DFT results

With r2SCAN, we obtain for Y2Zn3Al (space group Imm2, #44) a reflectance (450 nm) of 32 %, a reflectance (550 nm) of 46 %, a reflectance (633 nm) of 62 % and a reflectance (650 nm) of 64 %.

Calculations on Hf2Pd6Au (space group C2/m, #12) with r2SCAN yield a reflectance (450 nm) of 51 %, a reflectance (550 nm) of 50 %, a reflectance (633 nm) of 49 % and a reflectance (650 nm) of 50 %.

Calculations on ThIrAl (space group P-62m, #189) with r2SCAN yield a reflectance (450 nm) of 48 %, a reflectance (550 nm) of 49 %, a reflectance (633 nm) of 52 % and a reflectance (650 nm) of 52 %.

With r2SCAN, we obtain for TiAuZn6 (space group P4/mmm, #123) a reflectance (450 nm) of 58 %, a reflectance (550 nm) of 58 %, a reflectance (633 nm) of 59 % and a reflectance (650 nm) of 59 %.

Calculations on Ba2Cu6GaAl (space group R-3m, #166) with r2SCAN yield a reflectance (450 nm) of 46 %, a reflectance (550 nm) of 62 %, a reflectance (633 nm) of 66 % and a reflectance (650 nm) of 67 %.

With r2SCAN, we obtain for LaYPd2In4 (space group Amm2, #38) a reflectance (450 nm) of 52 %, a reflectance (550 nm) of 55 %, a reflectance (633 nm) of 55 % and a reflectance (650 nm) of 55 %.

With r2SCAN+rVV10, we obtain for La7GaBi2N2 (space group I4/mmm, #139) a reflectance (450 nm) of 38 %, a reflectance (550 nm) of 35 %, a reflectance (633 nm) of 41 % and a reflectance (650 nm) of 43 %.

With r2SCAN, we obtain for LaCu10Ag (space group Pmmm, #47) a reflectance (450 nm) of 53 %, a reflectance (550 nm) of 59 %, a reflectance (633 nm) of 65 % and a reflectance (650 nm) of 66 %.

Calculations on Sc3Ni7Ga2 (space group R-3m) with r2SCAN yield a reflectance (450 nm) of 52 %, a reflectance (550 nm) of 55 %, a reflectance (633 nm) of 61 % and a reflectance (650 nm) of 63 %.

Calculations on SmPtP (space group P-6m2) with r2SCAN yield a reflectance (450 nm) of 34 %, a reflectance (550 nm) of 42 %, a reflectance (633 nm) of 45 % and a reflectance (650 nm) of 46 %.

Calculations on PtAsS (space group Pca2_1, #29) with r2SCAN yield a reflectance (450 nm) of 44 %, a reflectance (550 nm) of 41 %, a reflectance (633 nm) of 33 % and a reflectance (650 nm) of 31 %.

Calculations on C14 NbFe2 with r2SCAN yield a reflectance (450 nm) of 57 %, a reflectance (550 nm) of 61 %, a reflectance (633 nm) of 61 % and a reflectance (650 nm) of 61 %.

With r2SCAN, we obtain for Sc3Ni2In (space group P4/mmm, #123) a reflectance (450 nm) of 41 %, a reflectance (550 nm) of 41 %, a reflectance (633 nm) of 40 % and a reflectance (650 nm) of 41 %.

Calculations on Ca2Pd6As2P3 (space group I4/mmm, #139) with r2SCAN yield a reflectance (450 nm) of 38 %, a reflectance (550 nm) of 44 %, a reflectance (633 nm) of 44 % and a reflectance (650 nm) of 44 %.

Calculations on Ca2RuAl3 (space group R-3m) with r2SCAN yield a reflectance (450 nm) of 56 %, a reflectance (550 nm) of 56 %, a reflectance (633 nm) of 55 % and a reflectance (650 nm) of 54 %.

With r2SCAN, we obtain for Y2NiZnSi2 (space group Pmm2) a reflectance (450 nm) of 26 %, a reflectance (550 nm) of 43 %, a reflectance (633 nm) of 61 % and a reflectance (650 nm) of 63 %.